formula  system  theory  remark  smallest pseudocubic lattice constant [Å]  intermediate pseudocubic lattice constant [Å]  longest pseudocubic lattice parameter [Å]
t-Hf0.5Zr0.5O2:La (P42/nmc) with 6.25% La on the cation sublattice and 1.56% charge-compensating V_O on the O sublattice  in-plane cell vectors of the polar phase's (111) plane scaled by +1% biaxial strain, own orientation of lowest energy, one special quasi-random Hf15Zr15La2O63 cell  r2SCAN  not checked against measurements; the tetragonal cell is distorted, and is tetragonal only on average  5.127  5.150  5.255
antipolar orthorhombic (Pbca) ZrO2 with Ba on 3.12% of the cation sites and compensating vacancies on 1.56% of the O sites  clamped to the polar phase's (001) plane at 0% biaxial strain, in its own lowest orientation, one quasi-random Zr31BaO63 cell  LDA  not checked against measurements  5.017  5.049  5.232
antipolar Pbca HfO2 co-doped with 6.25% Y on the cation sublattice and 3.12% F on the anion sublattice  fully relaxed, single Hf30Y2O62F2 SQS  r2SCAN+rVV10  not checked against measurements  5.011  5.074  5.236
t-Hf0.5Zr0.5O2:Yb (P42/nmc) with 12.5% Yb on the cation sublattice and 3.12% charge-compensating V_O on the O sublattice  fully relaxed, single Hf14Zr14Yb4O62 SQS  PBEsol  not checked against measurements  5.093  5.095  5.121
t-Hf0.5Zr0.5O2:Pb (P42/nmc) with 3.12% Pb on the cation sublattice and 1.56% charge-compensating V_O on the O sublattice  fully relaxed, single Zr16Hf15PbO63 SQS  r2SCAN+rVV10  not checked against measurements  5.079  5.080  5.202
antipolar orthorhombic (Pbca) Hf0.5Zr0.5O2 with W on 6.25% of the cation sites and charge-compensating vacancies on 3.12% of the cation sites  fully relaxed, single Zr15Hf14W2O64 SQS  r2SCAN  not checked against measurements  5.020  5.066  5.240
orthorhombic antipolar polymorph of ZrO2 with Pbca symmetry  polar-phase (111) in-plane lattice, ε_∥ = 0%, this phase in its lowest-energy epitaxial orientation  r2SCAN  not checked against measurements  5.055  5.099  5.276
tetragonal (P42/nmc) ZrO2 with Y on 6.25% of the cation sites and Ta on 6.25% of the cation sites  stress-free, one quasi-random Zr28Y2Ta2O64 cell  LDA  not checked against measurements  5.036  5.059  5.103
monoclinic (P21/c) ZrO2 with Al on 12.5% of the cation sites and F on 6.25% of the anion sites  stress-free, one quasi-random Zr28Al4O60F4 cell  LDA  not checked against measurements  5.049  5.093  5.278
non-polar orthorhombic (Pbcn) Hf0.5Zr0.5O2 with Y on 6.25% of the cation sites and Ta on 6.25% of the cation sites  stress-free, one quasi-random Hf14Zr14Y2Ta2O64 cell  r2SCAN+rVV10  not checked against measurements  4.966  5.207  5.693
HfO2, tetragonal, S.G. P42/nmc  polar-phase (001) in-plane lattice, ε_∥ = -2%, this phase in its lowest-energy epitaxial orientation  LDA  not checked against measurements  4.878  5.079  5.122
vacancy-compensated Pbcn-HfO2 containing 6.25 at.% La and 6.25 at.% Al on a cation basis with 3.12% of its O sites empty  fully relaxed, single Hf28La2Al2O62 SQS  r2SCAN+rVV10  not checked against measurements  4.944  5.202  5.631